We ran r²SCAN ΔSCF on r²SCAN+rVV10 geometries on a Zr atom (in C9H24N3Zr; bonded to 3 N, and to 2 O of the surface) of the adsorbed product of the step O-H* + Zr(NEtMe)4 → O-Zr(NEtMe)3* + HNEtMe on hydroxylated m-ZrO2(-111) at a bridging OH coverage of 4.5 nm⁻² (coverage 0.75 per nm²) (remark: its lab check passed, but had no case like this; its calibration, in a metal, may not carry over; the product may have lower forms; less sure for a transition metal in a compound) and found that its zirconium 3d5/2 ionisation energy referred to the adsorbate-free surface's vacuum level after calibration against a single measured line is 185.27 eV. When a Zr atom (in C12H33N4Zr; bonded to 4 N, and to O of the surface) of reacted Zr(NEtMe)4 (turned into C12H33N4Zr (with H from the slab, on O)) on α-quartz SiO2(0001) with 9.7 geminal silanols per nm² (coverage 0.70 per nm²) is calculated with PBEsol ΔSCF on r²SCAN+rVV10 geometries (remark: its lab check passed, but had no case like this; its calibration, in a metal, may not carry over; other products may be lower; less sure for a transition metal in a compound), the zirconium 3d5/2 ionisation energy referred to the adsorbate-free surface's vacuum level after calibration against a single measured line is 185.36 eV.